Relaxed structures from a DFT study of the ligand transfer F* + Hhfac → hfac* + HF, which hands hfac to the added Zn atom (originally bonded to 5 F) on ZnF2(110) with one added ZnF2 unit

They can include metastable forms and reference structures, such as a clean host or a free molecule. Learned potentials proposed many of the starting structures, and made any amorphous part.

A slab (C5F104H2O2Zn49), relaxed in r2SCAN+rVV10 with the first 40 atoms held:
162
Lattice="13.2354 0 0 6.6177 12.4841 0 0 0 27.5" pbc="T T F"
F 0.038 0 6
F 6.654 0 6
F 6.655 3.121 6
F 13.273 3.121 6
F 6.655 6.242 6
F 13.272 6.242 6
F 6.656 9.364 6
F 13.272 9.363 6
F 4.474 1.561 6.997
F 11.092 1.561 6.997
F 4.474 4.682 6.997
F 11.091 4.682 6.997
F 4.474 7.803 6.997
F 11.091 7.803 6.997
F 11.091 10.924 6.997
F 17.709 10.924 6.997
Zn 6.56 1.561 7.133
Zn 13.178 1.561 7.133
Zn 6.56 4.682 7.133
Zn 13.178 4.682 7.133
Zn 6.56 7.803 7.133
Zn 13.178 7.803 7.133
Zn 6.56 10.924 7.133
Zn 13.178 10.924 7.133
F 2.024 1.561 7.246
F 8.642 1.561 7.245
F 8.642 4.682 7.246
F 15.259 4.682 7.246
F 8.642 7.803 7.246
F 15.259 7.803 7.245
F 8.642 10.924 7.246
F 15.259 10.924 7.246
Zn 3.267 0 7.311
Zn 9.885 0 7.311
Zn 3.267 3.121 7.311
Zn 9.884 3.121 7.311
Zn 9.884 6.242 7.311
Zn 16.502 6.242 7.311
Zn 9.884 9.363 7.311
Zn 16.502 9.363 7.311
F 13.071 6.253 8.535
F 13.075 9.353 8.542
F 13.079 0 8.556
F 6.463 3.121 8.559
F 13.074 3.126 8.55
F 6.464 6.244 8.562
F 6.465 9.36 8.562
F 13.081 12.48 8.559
F 10.018 0.005 9.264
F 3.406 3.121 9.261
F 10.02 3.136 9.265
F 3.376 6.248 9.269
F 10.03 6.272 9.287
F 10.027 9.336 9.289
F 16.615 9.358 9.267
F 10.022 12.461 9.263
F 1.318 1.559 10.42
F 7.937 1.564 10.432
F 14.56 4.669 10.405
F 14.559 10.931 10.418
Zn 3.308 1.558 10.536
Zn 13.233 3.107 10.547
F 7.934 4.685 10.452
Zn 13.227 6.223 10.487
F 7.94 7.802 10.495
F 14.546 7.809 10.487
Zn 13.227 9.389 10.507
F 7.934 10.919 10.451
Zn 6.618 0.013 10.565
Zn 9.924 1.562 10.555
Zn 6.617 3.125 10.564
Zn 3.308 4.683 10.56
Zn 9.923 4.696 10.579
Zn 6.616 6.242 10.565
Zn 16.545 7.802 10.566
Zn 6.615 9.361 10.565
Zn 9.923 10.904 10.592
Zn 16.544 10.927 10.555
Zn 6.618 12.478 10.558
F 5.294 1.563 10.671
F 11.911 1.556 10.669
F 5.287 4.677 10.657
F 11.923 4.671 10.662
F 5.287 7.801 10.657
Zn 9.929 7.808 10.672
F 11.946 7.808 10.732
F 11.923 10.934 10.67
F 18.522 10.929 10.653
F 3.198 0.03 11.831
F 9.823 3.101 11.844
F 3.207 3.125 11.851
F 9.864 6.206 11.904
F 16.466 6.24 11.871
F 9.856 9.398 11.92
F 16.465 9.367 11.863
F 16.436 12.474 11.862
F 13.472 6.146 12.479
F 13.464 9.467 12.528
F 0.122 0.008 12.558
F 6.804 0.024 12.57
F 6.74 3.11 12.566
F 13.41 3.09 12.552
F 6.675 6.215 12.562
F 6.666 9.385 12.561
Zn 13.369 7.798 13.582
F 11.323 7.805 13.672
Zn 3.358 0.025 13.784
Zn 3.331 3.128 13.801
Zn 9.974 3.094 13.803
F 11.258 4.613 13.789
Zn 3.371 6.236 13.83
Zn 16.618 9.366 13.812
F 11.261 10.997 13.753
Zn 16.549 12.469 13.818
F 11.211 1.542 13.867
F 4.591 1.573 13.893
F 4.569 4.665 13.949
Zn 13.273 4.667 13.918
Zn 9.947 6.224 13.916
F 8.72 7.804 13.881
F 17.804 10.945 13.933
Zn 6.67 1.549 14.004
Zn 13.282 1.553 13.981
Zn 6.682 4.665 13.998
F 4.579 7.799 13.978
Zn 6.696 7.8 13.988
F 15.352 7.805 14.03
Zn 9.939 9.399 13.957
Zn 6.678 10.936 13.998
Zn 13.257 10.926 13.997
F 2.129 1.592 14.132
F 8.746 4.601 14.074
F 15.333 4.708 14.108
F 8.734 11.018 14.054
F 8.755 1.531 14.151
F 15.335 10.868 14.157
F 13.139 6.386 15.013
F 13.19 0.018 15.137
F 6.571 3.102 15.138
F 13.213 3.152 15.127
F 6.616 6.232 15.122
F 13.12 9.171 15.105
F 6.605 9.369 15.119
F 13.216 12.452 15.152
F 10.426 6.426 15.809
F 10.441 9.252 15.822
Zn 11.771 7.91 15.979
H 10.869 5.304 16.721
F 15.575 6.03 16.685
F 11.422 1.816 16.857
O 10.969 4.36 17.066
F 14.765 7.986 17.151
C 12.134 3.989 17.477
C 14.783 6.716 17.539
C 13.354 6.123 17.585
O 12.394 6.921 17.555
C 13.271 4.727 17.707
F 13.374 1.98 17.788
C 12.143 2.483 17.76
H 14.178 4.174 17.904
F 15.346 6.644 18.752
F 11.581 2.281 18.965

A slab (C5F104H2O2Zn49), relaxed in r2SCAN+rVV10 with the first 40 atoms held:
162
Lattice="13.2354 0 0 6.6177 12.4841 0 0 0 27.5" pbc="T T F"
F 0.038 0 6
F 6.654 0 6
F 6.655 3.121 6
F 13.273 3.121 6
F 6.655 6.242 6
F 13.272 6.242 6
F 6.656 9.364 6
F 13.272 9.363 6
F 4.474 1.561 6.997
F 11.092 1.561 6.997
F 4.474 4.682 6.997
F 11.091 4.682 6.997
F 4.474 7.803 6.997
F 11.091 7.803 6.997
F 11.091 10.924 6.997
F 17.709 10.924 6.997
Zn 6.56 1.561 7.133
Zn 13.178 1.561 7.133
Zn 6.56 4.682 7.133
Zn 13.178 4.682 7.133
Zn 6.56 7.803 7.133
Zn 13.178 7.803 7.133
Zn 6.56 10.924 7.133
Zn 13.178 10.924 7.133
F 2.024 1.561 7.246
F 8.642 1.561 7.245
F 8.642 4.682 7.246
F 15.259 4.682 7.246
F 8.642 7.803 7.246
F 15.259 7.803 7.245
F 8.642 10.924 7.246
F 15.259 10.924 7.246
Zn 3.267 0 7.311
Zn 9.885 0 7.311
Zn 3.267 3.121 7.311
Zn 9.884 3.121 7.311
Zn 9.884 6.242 7.311
Zn 16.502 6.242 7.311
Zn 9.884 9.363 7.311
Zn 16.502 9.363 7.311
F 13.075 6.253 8.543
F 13.072 9.353 8.536
F 13.08 0.001 8.559
F 6.462 3.121 8.556
F 13.081 3.127 8.559
F 6.464 6.246 8.562
F 6.464 9.361 8.563
F 13.073 12.479 8.551
F 10.023 0 9.261
F 3.4 3.117 9.264
F 10.021 3.144 9.263
F 3.379 6.248 9.268
F 10.028 6.269 9.288
F 10.029 9.334 9.287
F 16.611 9.358 9.268
F 10.021 12.47 9.265
F 1.319 1.558 10.432
F 7.935 1.562 10.421
F 14.558 4.675 10.419
F 14.559 10.936 10.407
Zn 6.615 0.015 10.546
Zn 9.925 1.564 10.536
F 7.933 4.688 10.451
Zn 13.226 6.217 10.508
F 7.939 7.804 10.496
F 14.545 7.797 10.489
Zn 13.226 9.383 10.488
F 7.933 10.922 10.452
Zn 3.306 1.559 10.555
Zn 6.618 3.128 10.557
Zn 13.236 3.109 10.565
Zn 3.308 4.679 10.555
Zn 9.923 4.701 10.591
Zn 6.614 6.244 10.565
Zn 16.544 7.804 10.566
Zn 6.615 9.364 10.565
Zn 9.922 10.911 10.578
Zn 16.543 10.923 10.559
Zn 6.616 12.481 10.563
F 5.293 1.566 10.669
F 11.912 1.56 10.672
F 5.286 4.677 10.653
F 11.923 4.672 10.671
F 5.286 7.805 10.657
Zn 9.928 7.797 10.672
F 11.946 7.798 10.733
F 11.923 10.935 10.664
F 18.522 10.929 10.657
F 3.206 0.021 11.843
F 9.814 3.092 11.831
F 3.199 3.132 11.862
F 9.856 6.207 11.919
F 16.465 6.24 11.863
F 9.862 9.4 11.903
F 16.466 9.366 11.871
F 16.443 12.481 11.852
F 13.463 6.139 12.53
F 13.471 9.46 12.482
F 0.122 0.013 12.566
F 6.792 0.031 12.553
F 6.741 3.114 12.558
F 13.422 3.097 12.571
F 6.663 6.221 12.561
F 6.672 9.391 12.562
Zn 13.368 7.808 13.585
F 11.322 7.801 13.671
Zn 3.358 0.029 13.803
Zn 3.312 3.138 13.817
Zn 9.974 3.097 13.783
F 11.26 4.609 13.755
Zn 3.383 6.241 13.812
Zn 16.603 9.37 13.83
F 11.257 10.992 13.791
Zn 16.567 12.478 13.801
F 11.209 1.549 13.892
F 4.594 1.582 13.86
F 4.568 4.661 13.934
F 8.718 7.799 13.875
Zn 9.941 9.382 13.913
Zn 13.271 10.939 13.919
Zn 6.663 1.569 13.979
Zn 13.287 1.574 14.004
Zn 6.677 4.67 13.998
Zn 13.257 4.681 13.998
Zn 9.94 6.206 13.957
F 4.578 7.809 13.981
Zn 6.695 7.806 13.987
F 15.351 7.802 14.034
Zn 6.681 10.942 13.996
F 17.803 10.94 13.95
F 8.746 1.529 14.132
F 8.733 4.588 14.054
F 15.331 10.899 14.109
F 8.745 11.007 14.071
F 2.137 1.591 14.155
F 15.334 4.74 14.159
F 13.134 9.22 15.018
F 13.184 0.02 15.137
F 6.571 3.104 15.137
F 6.603 6.238 15.119
F 13.117 6.438 15.108
F 6.625 9.373 15.12
F 13.21 12.455 15.128
F 13.216 3.155 15.153
F 10.439 6.355 15.822
F 10.415 9.178 15.805
Zn 11.766 7.701 15.978
F 15.551 9.6 16.699
H 10.844 10.305 16.714
F 4.775 1.31 16.831
O 10.939 11.251 17.056
F 14.751 7.641 17.168
C 12.101 11.627 17.472
O 12.373 8.696 17.558
C 14.761 8.912 17.552
C 13.329 9.498 17.591
C 5.486 0.65 17.747
C 13.239 10.894 17.711
F 6.714 1.156 17.789
H 14.143 11.451 17.912
F 15.319 8.991 18.767
F 4.906 0.858 18.943

A slab (C5F104H2O2Zn49), relaxed in r2SCAN+rVV10 with the first 40 atoms held:
162
Lattice="13.2354 0 0 6.6177 12.4841 0 0 0 27.5" pbc="T T F"
F 0.038 0 6
F 6.654 0 6
F 6.655 3.121 6
F 13.273 3.121 6
F 6.655 6.242 6
F 13.272 6.242 6
F 6.656 9.364 6
F 13.272 9.363 6
F 4.474 1.561 6.997
F 11.092 1.561 6.997
F 4.474 4.682 6.997
F 11.091 4.682 6.997
F 4.474 7.803 6.997
F 11.091 7.803 6.997
F 11.091 10.924 6.997
F 17.709 10.924 6.997
Zn 6.56 1.561 7.133
Zn 13.178 1.561 7.133
Zn 6.56 4.682 7.133
Zn 13.178 4.682 7.133
Zn 6.56 7.803 7.133
Zn 13.178 7.803 7.133
Zn 6.56 10.924 7.133
Zn 13.178 10.924 7.133
F 2.024 1.561 7.246
F 8.642 1.561 7.245
F 8.642 4.682 7.246
F 15.259 4.682 7.246
F 8.642 7.803 7.246
F 15.259 7.803 7.245
F 8.642 10.924 7.246
F 15.259 10.924 7.246
Zn 3.267 0 7.311
Zn 9.885 0 7.311
Zn 3.267 3.121 7.311
Zn 9.884 3.121 7.311
Zn 9.884 6.242 7.311
Zn 16.502 6.242 7.311
Zn 9.884 9.363 7.311
Zn 16.502 9.363 7.311
F 13.079 6.253 8.542
F 13.078 9.358 8.536
F 13.078 0.002 8.556
F 6.464 3.116 8.559
F 13.081 3.125 8.559
F 6.465 6.243 8.562
F 6.466 9.361 8.561
F 13.076 12.48 8.556
F 10.01 0.007 9.262
F 3.406 3.113 9.263
F 10.007 3.143 9.267
F 3.379 6.245 9.265
F 10.022 6.267 9.288
F 10.032 9.336 9.285
F 16.601 9.36 9.266
F 10.028 12.469 9.264
F 1.316 1.56 10.435
F 7.929 1.556 10.446
F 14.56 4.67 10.415
F 14.554 10.942 10.426
Zn 9.921 1.567 10.543
F 7.93 4.684 10.456
Zn 13.226 6.212 10.511
F 7.937 7.801 10.496
F 14.547 7.792 10.485
Zn 13.226 9.376 10.488
F 7.93 10.927 10.452
Zn 6.611 0.014 10.557
Zn 13.229 -0.001 10.559
Zn 3.304 1.56 10.55
Zn 6.616 3.129 10.561
Zn 13.233 3.11 10.572
Zn 3.308 4.679 10.552
F 5.285 4.675 10.648
Zn 9.92 4.7 10.596
Zn 6.614 6.244 10.569
F 5.284 7.804 10.646
Zn 16.544 7.801 10.559
Zn 6.617 9.364 10.563
Zn 9.922 10.914 10.58
Zn 16.542 10.929 10.551
F 18.517 10.929 10.642
F 5.298 1.561 10.686
F 11.905 1.562 10.663
F 11.919 4.67 10.662
Zn 9.929 7.79 10.677
F 11.949 7.796 10.717
F 11.93 10.935 10.68
F 3.213 0.032 11.836
F 9.812 3.09 11.844
F 3.212 3.133 11.859
F 9.862 6.198 11.922
F 16.469 6.238 11.86
F 9.855 9.4 11.885
F 16.463 9.37 11.857
F 16.441 12.479 11.859
F 13.469 6.12 12.53
F 13.496 9.437 12.485
F 0.078 0.023 12.558
F 6.798 0.034 12.6
F 6.737 3.118 12.566
F 13.4 3.106 12.576
F 6.649 6.211 12.564
F 6.645 9.389 12.556
F 11.336 7.818 13.598
Zn 13.369 7.782 13.597
F 11.275 11.015 13.729
Zn 3.345 0.027 13.803
Zn 3.306 3.142 13.812
Zn 9.96 3.105 13.797
F 11.26 4.607 13.782
Zn 3.394 6.239 13.808
F 8.707 7.789 13.835
Zn 16.611 9.368 13.803
Zn 16.556 12.477 13.808
F 4.596 1.58 13.915
F 11.186 1.555 13.923
F 4.573 4.653 13.941
Zn 9.932 9.385 13.891
Zn 13.26 10.894 13.895
Zn 6.653 1.566 13.977
Zn 13.275 1.582 13.995
Zn 6.684 4.669 14.011
Zn 13.252 4.702 14.043
Zn 9.974 6.231 13.972
F 4.586 7.808 13.968
Zn 6.702 7.803 13.991
F 15.363 7.805 14.027
Zn 6.675 10.943 13.986
F 17.791 10.942 13.954
F 8.719 11.006 13.97
F 8.72 1.515 14.144
F 2.124 1.603 14.108
F 8.738 4.603 14.074
F 15.316 10.887 14.137
F 15.339 4.746 14.163
F 13.137 9.192 15.048
F 13.201 0.024 15.13
F 6.578 3.085 15.148
F 6.596 6.236 15.129
F 13.121 6.464 15.123
F 6.618 9.378 15.118
F 13.233 3.151 15.164
F 13.172 12.402 15.197
F 10.411 9.284 15.73
F 10.48 6.472 15.809
Zn 11.775 7.895 15.971
F 9.972 12.358 16.236
H 12.676 11.652 16.432
O 12.425 10.923 17.08
F 4.845 0.951 17.389
C 10.597 12.424 17.453
C 11.306 11.098 17.708
O 11.972 8.212 17.922
F 3.052 0.217 18.355
C 10.752 10.178 18.549
C 11.182 8.829 18.652
H 9.899 10.477 19.139
F 9.24 7.739 19.414
C 10.503 8.012 19.777
F 11.138 6.871 20.003
F 10.459 8.711 20.924

A slab (C5F103HO2Zn49), relaxed in r2SCAN+rVV10 with the first 40 atoms held:
160
Lattice="13.2354 0 0 6.6177 12.4841 0 0 0 27.5" pbc="T T F"
F 0.038 0 6
F 6.654 0 6
F 6.655 3.121 6
F 13.273 3.121 6
F 6.655 6.242 6
F 13.272 6.242 6
F 6.656 9.364 6
F 13.272 9.363 6
F 4.474 1.561 6.997
F 11.092 1.561 6.997
F 4.474 4.682 6.997
F 11.091 4.682 6.997
F 4.474 7.803 6.997
F 11.091 7.803 6.997
F 11.091 10.924 6.997
F 17.709 10.924 6.997
Zn 6.56 1.561 7.133
Zn 13.178 1.561 7.133
Zn 6.56 4.682 7.133
Zn 13.178 4.682 7.133
Zn 6.56 7.803 7.133
Zn 13.178 7.803 7.133
Zn 6.56 10.924 7.133
Zn 13.178 10.924 7.133
F 2.024 1.561 7.246
F 8.642 1.561 7.245
F 8.642 4.682 7.246
F 15.259 4.682 7.246
F 8.642 7.803 7.246
F 15.259 7.803 7.245
F 8.642 10.924 7.246
F 15.259 10.924 7.246
Zn 3.267 0 7.311
Zn 9.885 0 7.311
Zn 3.267 3.121 7.311
Zn 9.884 3.121 7.311
Zn 9.884 6.242 7.311
Zn 16.502 6.242 7.311
Zn 9.884 9.363 7.311
Zn 16.502 9.363 7.311
F 13.074 6.254 8.541
F 13.075 9.352 8.542
F 6.463 3.122 8.556
F 13.079 3.126 8.557
F 6.464 6.245 8.559
F 6.466 9.362 8.561
F 13.079 12.478 8.556
F 19.7 12.483 8.56
F 10.02 0.007 9.261
F 3.402 3.117 9.261
F 10.014 3.146 9.266
F 3.378 6.245 9.265
F 10.027 6.269 9.286
F 10.026 9.337 9.293
F 16.614 9.361 9.264
F 10.016 12.457 9.266
F 1.316 1.561 10.433
F 7.936 1.563 10.431
F 14.559 4.672 10.413
F 14.556 10.929 10.419
Zn 3.304 1.554 10.538
Zn 9.925 1.569 10.548
F 7.933 4.688 10.462
Zn 13.226 6.22 10.501
F 7.939 7.804 10.489
F 14.546 7.802 10.486
Zn 13.227 9.383 10.507
F 7.937 10.919 10.462
Zn 16.544 10.929 10.549
Zn 6.614 0.011 10.557
Zn 6.615 3.124 10.555
Zn 13.232 3.11 10.565
Zn 3.307 4.676 10.554
F 5.285 4.679 10.649
Zn 9.922 4.704 10.597
Zn 6.614 6.246 10.557
F 5.285 7.807 10.649
Zn 16.543 7.803 10.554
Zn 6.617 9.363 10.563
Zn 9.923 10.899 10.601
Zn 6.617 12.481 10.564
F 5.29 1.561 10.659
F 11.912 1.559 10.669
F 11.923 4.674 10.667
Zn 9.929 7.804 10.664
F 11.947 7.804 10.738
F 11.92 10.926 10.67
F 18.523 10.926 10.657
F 3.206 0.026 11.836
F 9.842 3.1 11.843
F 16.441 12.475 11.848
F 3.202 3.125 11.854
F 9.878 6.227 11.91
F 16.461 6.24 11.857
F 9.86 9.381 11.938
F 16.459 9.365 11.854
F 13.471 6.143 12.51
F 13.449 9.442 12.525
F 0.114 0.017 12.565
F 6.781 0.017 12.558
F 6.714 3.104 12.551
F 13.41 3.111 12.575
F 6.657 6.238 12.551
F 6.691 9.381 12.561
Zn 13.39 7.787 13.61
Zn 3.358 0.031 13.789
Zn 3.308 3.134 13.807
Zn 9.967 3.101 13.805
F 11.255 4.647 13.792
Zn 3.394 6.24 13.802
F 11.314 7.753 13.761
Zn 16.616 9.371 13.799
F 11.251 10.991 13.767
Zn 16.551 12.472 13.8
F 11.203 1.541 13.883
F 4.583 1.584 13.906
F 8.723 4.644 13.934
F 4.573 4.658 13.914
F 17.806 10.943 13.925
Zn 6.661 1.553 13.991
Zn 13.271 1.577 14.008
Zn 6.669 4.671 13.964
Zn 13.274 4.685 13.99
Zn 9.963 6.212 13.953
F 4.588 7.81 13.956
Zn 6.696 7.805 13.981
F 8.734 7.766 13.952
F 15.37 7.802 14.042
Zn 9.919 9.402 13.962
Zn 6.674 10.949 13.996
Zn 13.256 10.935 13.977
F 8.735 1.524 14.092
F 2.12 1.592 14.132
F 15.335 10.876 14.134
F 8.728 11.026 14.054
F 15.348 4.734 14.161
F 13.177 0.024 15.143
F 6.604 3.115 15.122
F 6.588 6.231 15.108
F 13.148 6.407 15.076
F 13.146 9.203 15.082
F 6.62 9.374 15.113
F 13.211 12.459 15.14
F 13.193 3.162 15.159
F 10.402 9.209 15.817
O 10.524 6.293 16.036
Zn 11.817 7.938 15.974
F 10.039 3.352 16.071
F 8.426 4.715 16.643
C 9.627 4.302 16.991
C 10.629 5.47 17.005
O 12.638 7.583 17.685
C 11.511 5.506 18.07
F 9.551 3.665 18.152
C 12.449 6.521 18.316
H 11.464 4.697 18.781
F 14.636 6.07 19.037
C 13.411 6.343 19.509
F 13.477 7.463 20.227
F 13.048 5.344 20.322

A slab (C5F104H2O2Zn49), relaxed in r2SCAN+rVV10 with the first 40 atoms held:
162
Lattice="13.2354 0 0 6.6177 12.4841 0 0 0 27.5" pbc="T T F"
F 0.038 0 6
F 6.654 0 6
F 6.655 3.121 6
F 13.273 3.121 6
F 6.655 6.242 6
F 13.272 6.242 6
F 6.656 9.364 6
F 13.272 9.363 6
F 4.474 1.561 6.997
F 11.092 1.561 6.997
F 4.474 4.682 6.997
F 11.091 4.682 6.997
F 4.474 7.803 6.997
F 11.091 7.803 6.997
F 11.091 10.924 6.997
F 17.709 10.924 6.997
Zn 6.56 1.561 7.133
Zn 13.178 1.561 7.133
Zn 6.56 4.682 7.133
Zn 13.178 4.682 7.133
Zn 6.56 7.803 7.133
Zn 13.178 7.803 7.133
Zn 6.56 10.924 7.133
Zn 13.178 10.924 7.133
F 2.024 1.561 7.246
F 8.642 1.561 7.245
F 8.642 4.682 7.246
F 15.259 4.682 7.246
F 8.642 7.803 7.246
F 15.259 7.803 7.245
F 8.642 10.924 7.246
F 15.259 10.924 7.246
Zn 3.267 0 7.311
Zn 9.885 0 7.311
Zn 3.267 3.121 7.311
Zn 9.884 3.121 7.311
Zn 9.884 6.242 7.311
Zn 16.502 6.242 7.311
Zn 9.884 9.363 7.311
Zn 16.502 9.363 7.311
F 13.07 6.254 8.54
F 13.07 9.353 8.543
F 6.453 3.125 8.552
F 13.07 3.124 8.554
F 6.462 6.251 8.553
F 6.465 9.362 8.56
F 13.075 12.478 8.554
F 19.698 12.477 8.555
F 3.414 3.112 9.257
F 10.028 3.151 9.263
F 3.396 6.269 9.266
F 10.026 6.269 9.288
F 10.024 9.337 9.293
F 16.631 9.36 9.278
F 10.016 12.455 9.267
F 16.655 12.469 9.261
F 1.321 1.569 10.407
F 7.933 1.568 10.404
F 7.94 4.678 10.432
F 14.555 4.667 10.389
F 14.56 10.925 10.415
Zn 0.005 0.005 10.544
Zn 3.307 1.551 10.542
Zn 9.924 1.57 10.523
Zn 3.306 4.677 10.529
Zn 6.622 6.237 10.535
Zn 13.236 6.224 10.5
F 7.943 7.809 10.489
F 14.55 7.806 10.482
Zn 13.236 9.383 10.508
F 7.94 10.916 10.461
Zn 6.624 0.009 10.554
Zn 6.613 3.122 10.553
Zn 13.23 3.113 10.562
F 5.288 4.68 10.648
Zn 9.925 4.707 10.603
Zn 16.553 7.818 10.599
Zn 6.624 9.364 10.555
Zn 9.93 10.899 10.599
Zn 16.55 10.913 10.592
F 5.291 1.555 10.664
F 11.915 1.56 10.666
F 11.924 4.681 10.674
F 5.304 7.812 10.684
Zn 9.937 7.803 10.661
F 11.949 7.804 10.736
F 11.923 10.926 10.673
F 18.542 10.92 10.69
F 3.194 0.019 11.842
F 9.789 0.02 11.821
F 3.197 3.124 11.844
F 9.838 3.1 11.835
F 16.42 6.212 11.832
F 9.866 6.236 11.919
F 9.863 9.38 11.94
F 16.436 9.366 11.909
F 0.182 0.064 12.536
F 6.727 3.097 12.549
F 13.477 6.147 12.508
F 6.74 6.186 12.519
F 13.446 9.44 12.53
F 6.788 0.017 12.553
F 13.419 3.115 12.574
F 6.784 9.386 12.588
Zn 13.429 7.786 13.619
F 4.654 7.744 13.681
F 17.861 11.003 13.692
Zn 3.349 0.019 13.794
Zn 9.939 0 13.771
Zn 3.31 3.122 13.795
Zn 9.97 3.107 13.797
F 11.259 4.652 13.79
Zn 3.407 6.223 13.774
F 11.319 7.752 13.761
F 11.254 10.997 13.77
F 4.582 1.576 13.891
F 11.214 1.551 13.869
F 4.586 4.642 13.895
F 8.728 4.653 13.948
Zn 6.7 7.763 13.874
Zn 16.649 9.37 13.911
Zn 6.674 10.984 13.895
Zn 6.664 1.55 13.987
Zn 13.274 1.585 14.014
Zn 6.676 4.659 13.971
Zn 13.281 4.686 13.985
Zn 9.965 6.221 13.961
F 8.719 7.789 13.994
Zn 9.961 9.399 13.956
Zn 13.281 10.939 13.976
F 8.74 1.537 14.089
F 15.355 4.715 14.149
F 15.404 7.765 14.062
F 15.355 10.915 14.126
F 8.713 10.995 14.078
F 2.122 1.578 14.151
F 6.604 3.109 15.126
F 6.567 6.255 15.081
F 13.153 6.404 15.074
F 13.16 9.202 15.078
F 6.413 9.368 15.138
F 13.202 12.462 15.137
F 19.784 12.479 15.116
F 13.195 3.165 15.162
H 5.164 9.355 15.631
F 10.418 9.21 15.819
F 17.398 9.348 15.804
O 10.529 6.301 16.037
Zn 11.835 7.939 15.977
F 10.029 3.355 16.07
F 8.428 4.732 16.643
C 9.628 4.309 16.989
C 10.639 5.469 16.999
O 12.656 7.574 17.685
C 11.532 5.492 18.056
F 9.548 3.675 18.151
C 12.473 6.503 18.305
H 11.488 4.677 18.759
F 14.678 6.124 19.014
C 13.441 6.318 19.49
F 13.124 5.269 20.259
F 13.452 7.409 20.256

A slab (C5F104H2O2Zn49), relaxed in r2SCAN+rVV10 with the first 40 atoms held:
162
Lattice="13.2354 0 0 6.6177 12.4841 0 0 0 27.5" pbc="T T F"
F 0.038 0 6
F 6.654 0 6
F 6.655 3.121 6
F 13.273 3.121 6
F 6.655 6.242 6
F 13.272 6.242 6
F 6.656 9.364 6
F 13.272 9.363 6
F 4.474 1.561 6.997
F 11.092 1.561 6.997
F 4.474 4.682 6.997
F 11.091 4.682 6.997
F 4.474 7.803 6.997
F 11.091 7.803 6.997
F 11.091 10.924 6.997
F 17.709 10.924 6.997
Zn 6.56 1.561 7.133
Zn 13.178 1.561 7.133
Zn 6.56 4.682 7.133
Zn 13.178 4.682 7.133
Zn 6.56 7.803 7.133
Zn 13.178 7.803 7.133
Zn 6.56 10.924 7.133
Zn 13.178 10.924 7.133
F 2.024 1.561 7.246
F 8.642 1.561 7.245
F 8.642 4.682 7.246
F 15.259 4.682 7.246
F 8.642 7.803 7.246
F 15.259 7.803 7.245
F 8.642 10.924 7.246
F 15.259 10.924 7.246
Zn 3.267 0 7.311
Zn 9.885 0 7.311
Zn 3.267 3.121 7.311
Zn 9.884 3.121 7.311
Zn 9.884 6.242 7.311
Zn 16.502 6.242 7.311
Zn 9.884 9.363 7.311
Zn 16.502 9.363 7.311
F 13.087 3.131 8.55
F 13.084 6.254 8.543
F 13.081 9.349 8.542
F 6.473 3.123 8.556
F 6.475 6.245 8.561
F 6.475 9.361 8.56
F 13.09 12.477 8.553
F 19.712 12.483 8.556
F 9.991 0.011 9.259
F 3.369 3.143 9.262
F 9.989 3.148 9.269
F 3.332 6.247 9.283
F 10.006 6.266 9.289
F 10.003 9.337 9.294
F 16.58 9.337 9.267
F 9.995 12.452 9.261
F 1.306 1.556 10.442
F 14.543 10.93 10.441
Zn 3.299 1.557 10.511
F 7.926 1.572 10.461
Zn 13.214 3.101 10.542
F 7.923 4.691 10.497
F 14.54 4.676 10.486
Zn 13.204 6.222 10.5
F 7.927 7.802 10.518
Zn 13.212 9.388 10.504
F 7.928 10.911 10.494
Zn 16.537 10.928 10.524
Zn 6.606 0.015 10.556
F 11.895 1.547 10.622
F 5.286 1.559 10.623
Zn 9.912 1.572 10.553
Zn 6.597 3.129 10.561
Zn 3.293 4.696 10.602
F 5.277 4.683 10.627
Zn 9.908 4.704 10.603
F 11.905 4.668 10.635
Zn 6.594 6.246 10.567
F 5.275 7.804 10.626
F 14.527 7.801 10.557
Zn 16.529 7.786 10.608
Zn 6.596 9.36 10.564
Zn 9.913 10.898 10.603
F 11.904 10.936 10.639
F 18.519 10.931 10.618
Zn 19.844 12.478 10.564
Zn 9.913 7.8 10.658
F 11.926 7.811 10.713
F 3.22 0.03 11.826
F 3.255 3.095 11.834
F 16.511 9.399 11.835
F 16.447 12.474 11.846
F 9.858 3.103 11.857
F 9.896 6.231 11.924
F 16.523 6.239 11.929
F 9.878 9.372 11.947
F 13.296 3.044 12.545
F 13.303 6.153 12.519
F 13.329 9.482 12.525
F 0.055 0.007 12.569
F 6.737 0.032 12.561
F 6.652 3.116 12.565
F 6.611 6.238 12.568
F 6.626 9.372 12.566
Zn 13.331 7.808 13.591
Zn 3.335 0.033 13.78
Zn 3.313 3.116 13.786
Zn 9.946 3.101 13.821
F 11.232 4.661 13.847
F 15.293 7.889 13.777
Zn 16.602 9.387 13.785
F 11.214 10.986 13.806
Zn 16.52 12.476 13.798
F 11.172 1.539 13.93
F 4.57 1.571 13.943
F 8.697 4.638 13.94
Zn 13.244 4.62 13.894
F 15.265 4.632 13.861
Zn 3.322 6.241 13.949
F 11.312 7.73 13.881
F 8.711 7.768 13.936
Zn 6.64 1.56 14.005
Zn 13.246 1.553 14.021
F 4.529 4.652 14.031
Zn 6.622 4.673 13.988
Zn 9.917 6.208 13.965
F 4.538 7.828 14.048
Zn 6.643 7.801 13.99
Zn 9.848 9.418 13.957
Zn 6.635 10.945 14
F 8.682 11.039 14
Zn 13.226 10.951 13.97
F 17.78 10.957 13.967
F 8.706 1.531 14.077
F 2.094 1.581 14.096
F 15.299 10.885 14.104
F 6.618 3.114 15.143
F 13.187 3.159 15.147
F 6.614 6.236 15.126
F 13.401 6.345 15.122
F 13.114 9.195 15.101
F 6.649 9.373 15.119
F 13.172 0.011 15.164
F 13.204 12.458 15.151
H 14.741 6.342 15.661
F 10.287 9.286 15.833
F 15.708 6.326 15.858
Zn 11.719 8.07 16.026
F 10.071 3.385 16.102
O 10.561 6.335 16.052
F 8.47 4.76 16.669
C 9.671 4.342 17.015
C 10.676 5.509 17.018
O 12.661 7.642 17.644
C 11.574 5.552 18.07
F 9.6 3.72 18.184
C 12.504 6.577 18.287
H 11.548 4.745 18.784
F 14.723 6.205 18.946
C 13.502 6.425 19.451
F 13.541 7.54 20.18
F 13.196 5.404 20.261
